When thermal ALD of Ir on Ir(111) from IrH(PF3)4, then NH3, then H2 (doses: 10 Pa for 2 s then 100 Pa for 10 s then 100 Pa for 10 s, with 5 s purges) is calculated with a mean-field microkinetic model on rev-vdW-DF2 (worse than guessing on published processes) (remark: this model missed its lab check; no growth of Ir; that may be false, as this functional puts deposition too far uphill), the net growth per cycle (GPC) of Ir at 200 °C is 0.013 atoms/nm².